{"compound": "one H2O molecule on free-standing graphene with a four-atom hole (one C and its three neighbours)", "system": "at the vdW adsorption minimum", "method": "r²SCAN+rVV10", "max. atomic displacement (sheet) [Å]": 0.01, "total magnetic moment [Bohr magnetons]": 0.99}